According to r²SCAN+D3(BJ), an arsenic dopant on a sulfur site (next to 2 Hf and 1 Sn) in HfSnS4 [C2/m] (1 in 24) has an energy of substitution of 2.83 eV.
According to DFT-LDA, an aluminum dopant on a magnesium site in MgNi4P2 [P42/mnm] (1 in 4) has a DOS near EF (about ±0.4 eV) of 0.522 states/eV per atom.
At the DFT-LDA level, the (110) surface of WRu2Ga [P4/mmm] (6.3 Å film) shows a DOS near EF (about ±0.2 eV) of 0.916 states/eV per atom.
According to SCAN+rVV10, the Rh3In4(10-11) surface [R-3m] (11.5 Å film) (remark: doubtful: it includes the strain energy of another functional's geometry) has a surface formation energy of 1.56 J m-2.
According to HSE06 hybrid DFT, Ba3SrIn4P4 [I4mm] has an enthalpy of formation of -0.77 eV atom⁻¹.
According to rev-vdW-DF2, Ta2PdSe6 [C2/m] has a DOS near EF (about ±0.4 eV) of 0.184 states/eV per atom.
According to HISS, the (11-20) surface of V4SnC2Se [P-6m2] (7.7 Å film) (remark: doubtful: it includes the strain energy of another functional's geometry) has a surface formation energy of 1.76 J m-2.
According to HSE06 hybrid DFT, the Ni2HfGe2(100) surface [P4/nmm] (3.8 Å film) has a DOS near EF (about ±0.2 eV) of 0.480 states/eV per atom.
At the MEAM (force field) level, MnFe4Ni5 [P4/m] shows a softest optical mode frequency at q = 0 (negative if unstable) of 130.6 cm^-1.
At the HSE06 hybrid DFT level, a neutral Ge vacancy in Sc6Ge2PS3 [C2/m] (36-atom cell) shows a DOS near EF (about ±0.4 eV) of 0.242 states/eV per atom.
According to DFT (PBEsol), MgPd2Ga [P4/mmm] (remark: doubtful) has a DOS near EF (about ±0.4 eV) of 0.367 states/eV per atom.
At the MACE-MPA-0 (machine-learned potential) level, the SrMgZn2Si2(11-20) surface [P-3m1] (8.4 Å film) shows a surface formation energy of 0.76 J m-2.
According to HSE06 hybrid DFT, a selenium dopant on an oxygen site (4-fold site) in Zn4B6O13 [I-43m] (7.69% Se) has a unit-cell edge length a of 7.678 Å, an average nearest-neighbor distance at the 4-coordinate dopant site of 2.374 Å and a volume change per atom of 8.735 %.
At the r²SCAN+D3(BJ)-ATM level, neutral interstitial zinc in SrZnO2 [P3121] (36-atom cell, from the pure elements) shows an E_form of 2.42 eV.
At the DFT (PBEsol) level, the (110) surface of Ca2GaSi [Amm2] (8.9 Å film) shows a work function Φ of 3.37 eV.
According to HSE06+D3(BJ), an iodine dopant on a sulfur site (site 2 of 2) in SiS2 [P21/c] (1 in 24) has a calculated largest gap near EF of 2.006 eV, a calculated energy gap between occupied and unoccupied states of 1.448 eV, a M_tot per cell of 1 Bohr magnetons and a largest single-site spin moment (m_max) of 0.254 Bohr magnetons.